{"compound": "Ag₂NiAu", "space_group": "P4/mmm, No. 123", "system": "pressure: 3 GPa", "method": "PBEsol", "remark": "doubtful: the average over energy may be far from the value at the Fermi level itself, and can even change the other way", "density of states within about 0.2 eV of the Fermi energy [states/eV per atom]": 0.612}
{"compound": "SnMgSSe", "system": "2D slab, biaxial strain ε∥ = +2.25%", "method": "r2SCAN", "remark": "doubtful", "ionisation energy [eV]": 5.97}
{"compound": "HfFe₅", "space_group": "F4̄3m, No. 216", "system": "biaxially strained by +2% in the (001) plane, cell otherwise fixed", "method": "LDA", "magnetic moment [μB per atom]": 1.59}
{"compound": "Sc₂FeVO₆", "space_group": "R3, No. 146", "method": "r²SCAN+rVV10", "density of states within about 0.2 eV of the Fermi energy [states/eV per atom]": 0.594, "near-EF spin polarization [%]": 16.80, "highest spin magnetic moment among all atomic sites [Bohr magnetons]": 3.708}
{"compound": "IrPt₁₂Ga₃", "space_group": "P4/mmm, No. 123", "method": "SevenNet-0 (machine-learned potential)", "GH [GPa]": 35.19, "VRH Young's modulus [GPa]": 100.4, "second-order elastic constant C11 [GPa]": 258.9, "second-order elastic constant C12 [GPa]": 216.1, "second-order elastic constant C13 [GPa]": 211.2, "second-order elastic constant C33 [GPa]": 267.1}
{"compound": "BaSi₄O₉", "space_group": "C2, No. 5", "method": "HSE06", "average volume per atom [Å³ per atom]": 11.3}
{"compound": "Cd₃SSeTe", "space_group": "Imm2, No. 44", "method": "BLYP+D3(BJ)", "polycrystalline transverse sound velocity [km s⁻¹]": 1.429, "Debye temperature from elastic constants [K]": 155.9}
{"compound": "LiIn₃P₂Te₂", "space_group": "P4̄m2, No. 115", "method": "WC", "CBM effective mass [m₀]": 0.09}
{"compound": "MgTiO₃", "space_group": "R3̄, No. 148", "system": "R3̄ site ordering, fraction of unlike pairs = 62%", "method": "HSE06", "crystal density [g/cm³]": 3.840, "average nearest-neighbor distance ⟨dNN⟩ [Å]": 1.875, "a [Å]": 5.092, "cell parameter along the c axis [Å]": 27.77, "experiment": "MgTiO3 (hexagonal, R-3): density 4 g/cm³ (approximate)"}
{"compound": "Pb₄CdS₂Se₃", "space_group": "R3m, No. 160", "system": "pressure: 8 GPa", "method": "optB88-vdW", "computed electronic band gap [eV]": 0.18}
{"compound": "Ca2CrO4", "space_group": "I4/mmm", "method": "WC", "magnetic moment [μB per atom]": 0.28}
{"compound": "Sr₂Ni₂SnSi₃", "space_group": "Cm, No. 8", "system": "under uniaxial strain of +0.75% in the [100] direction", "method": "HSE06", "average volume per atom [Å³ per atom]": 19.7}
{"compound": "Mn₃Hg₃S₄Te₂", "space_group": "P3m1, No. 156", "method": "HSE06", "magnetic moment [μB per atom]": 1.25}
{"compound": "NiAgCu₂", "space_group": "P2/m, No. 10", "system": "biaxially strained by +2% in the (100) plane", "method": "LDA", "average volume per atom [Å³ per atom]": 12.3}
{"compound": "TiTe", "space_group": "P6̄m2, No. 187", "method": "LDA", "density of states within about 0.2 eV of the Fermi energy [states/eV per atom]": 0.289, "avg. Fermi velocity vF [10⁵ m/s]": 1.960}
{"compound": "InBiTa₂O₈", "space_group": "I4̄, No. 82", "system": "in the InBiV₂O₈ lattice", "method": "PBEsol", "CBM effective mass [m₀]": 0.86}
{"compound": "IrCu6", "space_group": "R-3m", "system": "+1% uniaxial strain along [0001]", "method": "PBEsol", "average volume per atom [Å³ per atom]": 11.9}
{"compound": "rock-salt TiC", "space_group": "Fm3̄m, No. 225", "method": "BLYP", "compression modulus [GPa]": 229, "experiment": "bulk modulus 242 GPa (rock-salt)"}
{"compound": "SmScSi", "space_group": "I4/mmm, No. 139", "system": "biaxially strained by +2.4% in the (100) plane", "method": "SevenNet-l3i5 (machine-learned potential)", "E(ε) − E(0) [meV per atom]": 7.503, "average in-plane normal stress (+ tensile, − compressive) [GPa]": 2.042}
{"compound": "Zn₃PdGa₂Al₃", "space_group": "P6̄2m, No. 189", "method": "r2SCAN", "formation enthalpy [eV per atom]": -0.13}
{"compound": "Ag2CdSiSe4", "space_group": "I-42m", "method": "MS0", "average volume per atom [Å³ per atom]": 25.6}
{"compound": "ordered Zn₀.₅Cd₀.₅Te", "space_group": "P4̄m2, No. 115", "system": "under uniaxial strain of +1.5% in the [110] direction", "method": "r²SCAN-L", "CBM effective mass [m₀]": 0.10}
{"compound": "SrCa₂MoN₄", "space_group": "Pmn2₁, No. 31", "system": "pressure: 4 GPa", "method": "r2SCAN", "remark": "doubtful", "CBM effective mass [m₀]": 1.92}
{"compound": "Ga₂Al₂AsSb₃", "space_group": "Pmm2, No. 25", "system": "Pm ordered phase", "method": "HSE06", "energy relative to the ordered Pmm2 structure [meV per atom]": 1.162}
{"compound": "CsCl-type PuSe", "method": "optB86b-vdW", "remark": "without LO-TO splitting", "highest-frequency Γ mode without LO–TO splitting [cm-1]": 120}
{"compound": "FePt₂Ga", "space_group": "I4/mmm, No. 139", "system": "under uniaxial strain of +2% in the [001] direction, other dimensions fixed", "method": "PBEsol+DMFT", "computed electronic band gap [eV]": 0.00}
{"compound": "SiHBr₃", "space_group": "P6₃, No. 173", "system": "pressure: 2 GPa", "method": "HSE06+BSE", "Eb^exc of the direct-exciton ground state [eV]": 1.332, "optical gap (lowest bright exciton) [eV]": 4.792, "refractive index at 589 nm including excitonic effects": 1.960}
{"compound": "ZnAl₂ZrN₄", "space_group": "Pm, No. 6", "method": "r2SCAN", "CBM effective mass [m₀]": 0.36}
{"compound": "Mg₃BN₃", "space_group": "P4/mmm, No. 123", "method": "vdW-DF2", "GH [GPa]": 60.70, "VRH Young's modulus [GPa]": 154.2, "second-order elastic constant C11 [GPa]": 260.5, "second-order elastic constant C12 [GPa]": 11.43, "second-order elastic constant C13 [GPa]": 51.63}
{"compound": "TaNi", "space_group": "Pmma, No. 51", "method": "HSEsol+SOC", "computed electronic band gap [eV]": 0.00}
{"compound": "MnTe₂", "space_group": "P6₃mc, No. 186", "system": "in the TiTe₂ lattice", "method": "PBEsol+DMFT", "largest screened d-shell local moment in the paramagnetic phase [Bohr magnetons]": 3.236, "largest equal-time local magnetic moment of any d shell [Bohr magnetons]": 3.448}
{"compound": "CsBe4As3", "space_group": "P4/mmm", "method": "PBEsol", "lowest zone-center optical phonon frequency (negative if imaginary) [cm-1]": 60.87}